Computed values

Ca₃Ni₄Ga₄ (I4̄3m) was studied in DFT-r2SCAN, where its quadrupole coupling size (Ni) equals 2.47 MHz, its highest NQR line (Ni) equals 1.24 MHz, its field gradient Vzz (Ga) equals -9.70 ×10²¹ V/m², its field gradient's asymmetry (Ga) equals 0.00, its quadrupole coupling size (Ga) equals 40.1 MHz and its highest NQR line (Ga) equals 20.0 MHz.
Within DFT-r2SCAN, Ti₄TaGe₃ (I4/mcm) is found to have a quadrupole coupling size (Ta) of 281 MHz and a highest NQR line (Ta) of 60.2 MHz.
Within DFT-r2SCAN, RbScCr₂O₈ (P3̄m1) is found to have a quadrupole coupling size (Sc) of 5.81 MHz, a highest NQR line (Sc) of 1.25 MHz, a field gradient Vzz (Cr) of -0.27 ×10²¹ V/m², a field gradient's asymmetry (Cr) of 0.00, a quadrupole coupling size (Cr) of 0.996 MHz and a highest NQR line (Cr) of 0.498 MHz.
Within DFT-r2SCAN, CaScPt2 (P4/mmm) is found to have a quadrupole coupling size (Sc) of 4.83 MHz and a highest NQR line (Sc) of 1.03 MHz.
RbMoO₃(IO₃) (Pna2₁) was studied in DFT-r2SCAN, where its quadrupole coupling size (Mo) equals 4.23 MHz, its highest NQR line (Mo) equals 1.24 MHz, its field gradient Vzz (I) equals -53.8 ×10²¹ V/m², its field gradient's asymmetry (I) equals 0.07, its quadrupole coupling size (I) equals 895 MHz and its highest NQR line (I) equals 268 MHz.
LuRuO₄ (P2₁/c) was studied in DFT-r2SCAN, where its quadrupole coupling size (Ru) equals 29.8 MHz and its highest NQR line (Ru) equals 8.54 MHz.
Within DFT-r2SCAN, CaCoNb2N4 (Cmcm) is found to have a quadrupole coupling size (Co) of 44.3 MHz, a highest NQR line (Co) of 9.39 MHz, a field gradient Vzz (Nb) of -3.12 ×10²¹ V/m², a field gradient's asymmetry (Nb) of 0.76, a quadrupole coupling size (Nb) of 24.1 MHz and a highest NQR line (Nb) of 3.83 MHz.
Within DFT-r2SCAN, LaPd₆In (P4/mmm) is found to have a quadrupole coupling size (In) of 40.6 MHz and a highest NQR line (In) of 6.77 MHz.